| Compound | Symmetry | Case | Theory | Result |
|---|---|---|---|---|
| Cr2Ti2WC5 | R-3m | - | vdW-DF2 | N(E) within ~0.4 eV of E_F 0.540 states/eV per atom; near-E_F spin polarization 23.48 %; largest atomic spin magnetic moment 1.366 Bohr magnetons |
| monoclinic Cu2HgSnSe2Te2 | C2 | indium substituting for tin (InSn), with 25% indium | r2SCAN | N(E) within ~0.4 eV of E_F 0.293 states/eV per atom |
| L12 Ni3Ge | Pm-3m | - | LDA | N(E) within ~0.4 eV of E_F 0.684 states/eV per atom |
| Ca2GaAl | Cmcm | In substituting for Ga, 1 in 8 | BEEF-vdW | N(E) within ~0.4 eV of E_F 0.627 states/eV per atom |
| monoclinic Mg2RhNiSb2 | C2/c | silicon substituting for antimony (SiSb), 1 in every 8 substituted | HISS | N(E) within ~0.4 eV of E_F 0.305 states/eV per atom |
| TaRhNi2 | Amm2 | neutral Ni vacancy (site 2 of 3), 32-atom cell | r2SCAN+SOC | N(E) within ~0.4 eV of E_F 0.461 states/eV per atom |
| monoclinic In3AlN2As2 | Cm | - | HSE06 | N(E) within ~0.4 eV of E_F 0.085 states/eV per atom |
| L12 TaRh3 | - | lead substituting for rhodium (PbRh), 1 in every 24 substituted | PBEsol | N(E) within ~0.4 eV of E_F 0.564 states/eV per atom |
| hexagonal Pd2Ge | - | silver substituting for palladium (AgPd) (11-fold site), with 16.7% silver | HSE06 | N(E) within ~0.4 eV of E_F 0.153 states/eV per atom |
| tetragonal YZrBi | I4/mmm | lead substituting for bismuth (PbBi), 1 in every 10 substituted | r2SCAN+rVV10 | N(E) within ~0.4 eV of E_F 0.924 states/eV per atom |
| PtAg3HgCu3 | Pmmm | - | r2SCAN+SOC | N(E) within ~0.4 eV of E_F 0.265 states/eV per atom |
| hexagonal YNi3Si2 | P63/mmc | neutral yttrium vacancy defect (VY), 36-atom supercell | PBEsol | N(E) within ~0.4 eV of E_F 0.582 states/eV per atom |